Simulation summary

gaseous W(CO)(NO), name: carbonyl(nitrosyl)tungsten by B2GP-PLYP-D3(BJ)//ωB97X-D3(BJ) (remark: not checked against measurements; spin-contaminated) => first vertical ionization energy 7.57 eV, vertical EA 2.03 eV, electron affinity E(optimized neutral) − E(optimized anion) 2.10 eV, VDE (anion) 2.13 eV
a free-standing (001) film of 6 cation layers cut from monoclinic (P21/c) HfO2, 2×1 cell, bare, doped with 1 Si for Hf per 53 Å² cell, dopants in the second cation layer by r2SCAN on r2SCAN+rVV10 geometries (remark: the same calculation in r2SCAN+rVV10 missed its lab check) => ΔE_seg of Si from the film centre (favourable if < 0) -0.452 eV per Si
monoclinic ZrO2 [No. 14], vacant O site neighboring an interstitial H atom, charge -2, spin 1/2, on the O site with 4 Zr at a mean 2.21 Å, about C1 symmetry, nucleus: H with 2 Zr at 1.98 to 2.07 Å and 1 O at 2.27 Å, part of the defect, 3.49 Å from the atom with the most spin by HSE06 => ¹H isotropic hyperfine coupling constant 3.89 MHz, axial component b of the ¹H hyperfine tensor (with A∥ = a + 2b) 1.79 MHz, Voronoi atomic spin population ρ 0.018 electrons, s-projected spin magnetization within the atom's PAW sphere 0.001 electrons
free-standing (01-11) film of 8 cation layers cut from hexagonal (P-3m1) La2O3, Miller indices referred to a 3.9 × 3.9 × 6.1 Å cell, clean surface by r2SCAN on r2SCAN+rVV10 geometries (remark: not checked against measurements) => surface energy σ (mean of both faces) 0.75 J/m², energy relative to the bulk hexagonal (P-3m1) phase 160.1 meV per cation, absolute difference in E_vac between the top and bottom surfaces 0.00 eV
interstitial H in amorphous In2O3, 180-atom sample no. 3 by r2SCAN + transition-state theory (remark: a learned potential made the glass; the activation energy is too high, to judge by measurements) => log10(D [cm²/s]) (q = +1, T = 100 °C) -18.9, log10(D [cm²/s]) (q = +1, T = 200 °C) -15.3, log10(D [cm²/s]) (q = +1, T = 300 °C) -12.9, log10(D [cm²/s]) (q = +1, T = 400 °C) -11.2
Al1 Ni1 [No. 221], Mg diffusion by exchange with a vacancy, substitutional on the Ni site, paired with V_Ni by PBEsol on r2SCAN geometries (remark: not checked against measurements) => vacancy–solute binding energy, positive for attraction 0.10 eV
gas-phase reaction HfCp2Cl2 → HfCpCl2 + Cp by ωB97M(2)//PBE0-D3(BJ) (remark: not checked against measurements) => bond dissociation energy at 298 K (as an enthalpy) 403.8 kJ/mol
adsorbed SiCl4 on Si(111):F with every surface Si site bearing one F, molecular adsorption, coverage 0.87 nm⁻² by RPA@PBEsol//r2SCAN+rVV10 (remark: not checked against measurements; an idealized termination) => binding energy to the surface (negative if bound) -0.21 eV
amorphous In-Ga-Zn-O (In:Ga:Zn = 1:1:2), Zn atom (bonded to 3 O; to 4 O without the defect; 3.78 Å from the defect) at interstitial H (charge -1; as a hydroxyl; nearest metals Ga at 2.3 Å, Zn at 2.4 Å, Zn at 2.5 Å, Ga at 2.6 Å and In at 2.8 Å) by r²SCAN (remark: such values missed their lab check; a learned potential made the glass; metals trap two of the electrons, and in HSE06 such forms are almost never as stable as charge +1; includes a lasting rearrangement of the glass; the sign means little, as η is near 1) => ⁶⁷Zn NMR quadrupolar coupling parameter C_Q 12.0 MHz, EFG asymmetry parameter η 0.96
CN adsorbed on hydroxylated α-cristobalite SiO2(101) with 4.9 single Si–OH groups per nm², coverage 0.61 per nm², reacted: CHNO (with OH from the surface, on Si) by r2SCAN+rVV10 (remark: this method missed its lab check; other products may be lower) => energy of reactive adsorption from the gas phase, negative for exothermic adsorption -1.73 eV
amorphous InGaZnO4 (cooled at 270 K/ps), Zn atom (bonded to 4 O and 1 H; to 4 O without the defect; 1.99 Å from the defect) at interstitial H (charge -1; as H on metal; nearest metals In at 1.8 Å, Zn at 2.0 Å, Zn at 2.5 Å, Ga at 3.2 Å and Zn at 3.2 Å) by HSE06 on r2SCAN geometries (remark: such values missed their lab check; a learned potential made the glass; usually not the lowest form at this charge; includes a lasting rearrangement of the glass) => ⁶⁷Zn NMR quadrupolar coupling parameter C_Q 27.7 MHz
second TS in the aqueous Ti-O bond-breaking reaction between HF and the Ti(OH)3-OTi(OH)3 cluster model of TiO2, 3 further explicit waters, etchant at 1 mol/L, a path on which the metal first binds the new group; at this point: 3 H transfers by ωB97M-V/SMD//B3LYP-D4 => bond order (Wiberg) of the Ti–O linkage to the departing fragment 0.71, central Ti atomic charge (IAO) 1.44 e, partial charge on the leaving oxygen from intrinsic atomic orbital analysis -0.84 e
amorphous In-Ga-Zn oxide (In:Ga:Zn = 10:1:1), O atom (bonded to 2 In and 2 Zn at 1.91 to 2.21 Å), defect-free, quenched sample 2 by r²SCAN (remark: such values missed their lab check; a learned potential made the glass) => oxygen-17 quadrupolar coupling C_Q 2.85 MHz, EFG asymmetry parameter η 0.48
In2O3 (Ia-3) with Hf on 6.25% of the In sites (1.9×10²¹ cm⁻³), periodic array of neutral dopants, site beside 6 O, at the undoped r2SCAN lattice, site symmetry 2, no spin-orbit coupling by TASK on r2SCAN geometries (remark: not checked against measurements; another form is close in energy, and other methods may prefer it) => doped-to-undoped band velocity ratio at the Fermi surface, corrected for supercell band folding 0.96, unfolded-band spectral weight at k_F 95 %, fraction of the band's weight on hafnium at the Fermi surface 1.8 %, percentage contribution of the replaced atom to the undoped band at the Fermi level 3.3 %
pristine α-Al2O3(0001), C atom (bonded to H and 2 C; one of 4 alike) of intact adsorbed benzotriazole, areal coverage of 0.73 per square nanometer by r2SCAN ΔSCF on r2SCAN+rVV10 geometries (remark: its lab check passed, but had no case like this; less sure, as electrons probably drifted into a level that the hole pulls down) => C 1s core ionization energy (relative to the vacuum level of the surface with no adsorbate, calibrated using one experimental peak) 290.21 eV
Rh1 Si1 [No. 62], vacancy-mediated Si self-diffusion jump, jump distance 2.66 Å, fractional displacement (-0.37, -0.5, 0.11) by RPBE (remark: not checked against measurements) => migration barrier 1.09 eV
gas-phase dissociative electron attachment e⁻ + Mo(iPr)Cl5 → MoCl5⁻ + iPr by r2SCAN-D4//ωB97X-D3(BJ) (remark: not checked against measurements) => thermochemical threshold at 0 K -3.44 eV
gas-phase dissociative ionization e⁻ + GaMe2(CH2SiMe3) → GaMe2⁺ + CH2SiMe3 + 2 e⁻ by PBE0-D3(BJ)//ωB97X-D3(BJ) (remark: not checked against measurements) => thermochemical threshold at 0 K 9.11 eV
the first intermediate in the aqueous cleavage of the Ga-P bond of GaCl2(H2O)-PH2 (a cluster model of GaP) by HF, 3 further explicit waters, etchant at 1 mol/L, a path on which the metal first binds the new group; at this point: with the bond whole and a new group other than water on the metal by ωB97M-V/SMD//B3LYP-D4 => bond order (Wiberg) of the Ga–P linkage to the departing fragment 0.92, central Ga atomic charge (IAO) 0.83 e, partial charge on the leaving phosphorus from intrinsic atomic orbital analysis -0.20 e, Wiberg bond order of the new Ga–F bond 0.47
the reaction SiH2Cl* → SiHCl* + H* on Si-terminated C54-TiSi2(111) by rev-vdW-DF2 => Si-H bond length in the transition state (breaking bond) 2.36 Å, magnitude of the TS imaginary frequency with the slab atoms held fixed 76 cm^-1, net Bader charge of the adsorbate at the transition state -0.74 e, ZPE correction to E_a,fwd -0.05 eV
CpH adsorbed on Ni-terminated δ-Ni2Si(100) (axes b < a < c) by r2SCAN+rVV10//rev-vdW-DF2 (remark: the same calculation in rev-vdW-DF2 missed its lab check) => ΔE_ads (negative for stable adsorption) -2.41 eV, ΔE_form (ref. CH4(g) and H2(g)) 4.35 eV
rhombohedral YOF, interstitial Ti atom by HSE06 (remark: a lower state may be missing; less sure for a partly filled d or f shell; a charge may not be stable; the host's gap may be too narrow; this method missed its lab check) => charge-state transition level (4+/3+) referenced to the VBM 2.18 eV, charge-state transition level (4+/3+) under the CBM 4.45 eV, charge-state transition level (3+/2+) referenced to the VBM 2.31 eV, charge-state transition level (3+/2+) under the CBM 4.32 eV
clean Si(001)-2×1 capped by two atomic layers of Ge, neutral C atom on Si's site, slab model with a 2.36 nm² lateral cell by r2SCAN+rVV10 (remark: this method missed its lab check) => third-layer segregation energy between the dimer rows, referenced to the ninth layer, negative if favourable 0.40 eV, segregation energy to the 3rd atomic layer from the 9th, under a dimer row (negative = energetically favored) -0.42 eV, segregation energy to the 4th atomic layer from the 9th, between the dimer rows (negative = energetically favored) 0.08 eV, energy change on moving the atom from the ninth to the fourth layer, beneath a dimer row -0.54 eV, segregation energy to the 6th atomic layer from the 9th (negative = energetically favored) -0.06 eV
initially bare GaN(10-10), after replacing 3.0 N per nm² by 3 Cl each, 0.99 nm² cell by HSE06//r2SCAN+rVV10 (remark: a rebuilt layer, which a real surface needn't reach) => valence-band maximum (VBM) of the upper half-slab on the absolute vacuum scale -6.84 eV, CBM of the slab's upper half vs. vacuum -3.45 eV
an O vacancy with added H near the interface of amorphous SiO2 on amorphous InGaZnO4, 5.6 Å into the amorphous SiO2 from interface 1 by HISS (remark: one site in one model; the passivant doesn't stay bonded at the defect; its depth differs with its charge; not checked against measurements) => binding energy with respect to atomic H (positive = exothermic binding), q = +2 → +2 1.90 eV
BaCeO3 with the perovskite structure, unstressed Pnma phase by r2SCAN+rVV10 (remark: not checked against measurements) => O contribution to the valence band maximum 0.72, Ce contribution to the valence band maximum 0.26, fraction of Ce character at the bottom of the conduction band 1
isolated neutral B–Cu diatomic system, lowest-lying state found, central collision (b = 0), energy in the centre-of-mass frame by scalar-relativistic ωB97M-V (remark: not checked against measurements) => internuclear separation at closest approach for E = 1000 eV 0.3219 Å, internuclear separation at closest approach for E = 3000 eV 0.1982 Å
gas-phase reaction Si(CH3)2(N(CH3)2)2 + C6H5OH → Si(CH3)2(OC6H5)(N(CH3)2) + HN(CH3)2, second reactant: a molecular model of a phenolic hydroxyl; surface modeled: an oxidised carbon mask, or a resist by ωB97X-D3(BJ) => reacting Si-N bond length in reactant 1 1.73 Å, Si–N Mayer bond order in the first reactant (reacting bond) 1.09, Hirshfeld atomic charge on silicon in reactant 1 0.43 e, bond distance d(H–O) (reactant 2, reacting bond) 0.96 Å, Mayer bond order (MBO) of the reactive H–O bond in the second reactant 0.96
clean Co(0001), MoCl5 adsorbed on a full inhibitor layer of acetylacetone (enol) (bound by Hacac → C5H7O2* + ½ H2; 2.7 per nm²), 1.47 nm² supercell, gas pressure 10 Pa by transition-state theory on rev-vdW-DF2//r2SCAN+rVV10 (remark: not checked against measurements; each molecule is taken to wait as the bound ion; the adsorbed precursor is ionized, so this holds only at about one per cell; the inhibitors move aside, over an unknown barrier; with estimated vibrations) => base-10 logarithm of the equilibrium fractional coverage of the intact adsorbate at 400 °C, without reactions -5.0
gaseous SnEtCl2⁺, singlet, cation of: dichloro(ethyl)tin by ωB97X-D3(BJ) => vibrational zero-point energy 1.856 eV
beta-Ga2O3, Ni-on-Ga substitution, charge -1, spin 1, on the Ga site with 6 O at a mean 2.00 Å, about Cs symmetry, nucleus: Ni with 6 O at 2.01 to 2.14 Å, part of the defect and with the most spin by DD-PBE0 on HSE06 geometries (remark: not checked against measurements) => ⁶¹Ni quadrupole coupling constant -8.29 MHz
L12 NbZn3, r2SCAN-relaxed structure by PBEsol => average Fermi velocity 6.22 ×10⁵ m/s